Calculated properties

crystal & symmetry & theory & average volume per atom [Å³ per atom] \\
\hline
tetragonal tantalum phosphide (TaP) & I4$_1$md & PET-OMAD-S (machine-learned potential) & 15.5 \\